First-principles data

interstitial F in a stack of amorphous HfO2 and amorphous SiO2 between TiN(001) electrodes with 1.7 more O per nm², 2.6 Å inside the electrode from interface 1 (with the amorphous HfO2), 8.6×10¹³ per cm² / HSE06 (remark: one site in one model) / Bader charge of the F atom -0.85 e